[PBE] CeTh₃ (space group Pm3̄m): cell volume per atom = 31.0 Å^3/atom